tetragonal AgGa5S8 [P-42m] | r2SCAN meta-GGA | maximum Pockels coefficient r_max 2.60 pm/V | largest product of the cubed refractive index and the Pockels coefficient 34.8 pm/V | largest n³r divided by the dielectric constant along the field 3.90 pm/V
BaSrCa2Sb2O [I4mm] | r2SCAN and r2SCAN+rVV10 | maximum Pockels coefficient r_max 2.92 pm/V | largest product of the cubed refractive index and the Pockels coefficient 66.0 pm/V | largest n³r divided by the dielectric constant along the field 3.98 pm/V
orthorhombic Rb2O2H2SeCl4 [Cmc21] | r2SCAN meta-GGA | maximum Pockels coefficient r_max 5.42 pm/V | largest product of the cubed refractive index and the Pockels coefficient 26.1 pm/V | largest n³r divided by the dielectric constant along the field 2.11 pm/V
hexagonal Y3CuGeS7 [P63] | r2SCAN meta-GGA | maximum Pockels coefficient r_max 1.06 pm/V | largest product of the cubed refractive index and the Pockels coefficient 19.3 pm/V | largest n³r divided by the dielectric constant along the field 1.18 pm/V
tetragonal SiS2 [I-42d] | r2SCAN meta-GGA | maximum Pockels coefficient r_max 2.80 pm/V | largest product of the cubed refractive index and the Pockels coefficient 29.9 pm/V | largest n³r divided by the dielectric constant along the field 4.29 pm/V
orthorhombic WMoO6 [Amm2] | r2SCAN meta-GGA | maximum Pockels coefficient r_max 1.84 pm/V | largest product of the cubed refractive index and the Pockels coefficient 19.0 pm/V | largest n³r divided by the dielectric constant along the field 1.82 pm/V
zinc-blende ZnS | r2SCAN meta-GGA | maximum Pockels coefficient r_max 2.09 pm/V | largest product of the cubed refractive index and the Pockels coefficient 26.5 pm/V | largest n³r divided by the dielectric constant along the field 3.11 pm/V | optical refractive index 2.33 [expt.: refractive index = 2.36 (β, single crystal, at 600 nm)]
triclinic BiTiNbO6 [P1] | r2SCAN meta-GGA | maximum Pockels coefficient r_max 8.81 pm/V | largest product of the cubed refractive index and the Pockels coefficient 105 pm/V | largest n³r divided by the dielectric constant along the field 3.39 pm/V
monoclinic Cu2SiS3 | r2SCAN meta-GGA | maximum Pockels coefficient r_max 3.07 pm/V | largest product of the cubed refractive index and the Pockels coefficient 69.0 pm/V | largest n³r divided by the dielectric constant along the field 7.14 pm/V
orthorhombic Al4SnO7 [Pmn21] | r2SCAN meta-GGA | maximum Pockels coefficient r_max 2.41 pm/V | largest product of the cubed refractive index and the Pockels coefficient 12.5 pm/V | largest n³r divided by the dielectric constant along the field 1.93 pm/V
half-Heusler TmNiSb | r2SCAN meta-GGA | maximum Pockels coefficient r_max 2.58 pm/V | largest product of the cubed refractive index and the Pockels coefficient 173 pm/V | largest n³r divided by the dielectric constant along the field 8.89 pm/V | optical refractive index 4.064
orthorhombic calcium dialuminate [Pmn21] | r2SCAN meta-GGA | maximum Pockels coefficient r_max 4.51 pm/V | largest product of the cubed refractive index and the Pockels coefficient 18.8 pm/V | largest n³r divided by the dielectric constant along the field 2.95 pm/V